DFT results

crystal & symmetry & case & functional & calculated E$_g$^dir [eV] \\
\hline
K$_2$TeS$_2$ & Cmc2$_1$ & keeping the Rb$_2$TeS$_2$ lattice & HSE06 & 1.938 \\
AlGeO3 & P-31m & - & evGW0@PBEsol & 6.210 \\